We ran r²SCAN on TiTlAu3S4 (P-43m, cubic) and found that its formation energy per atom is -0.5 eV/atom.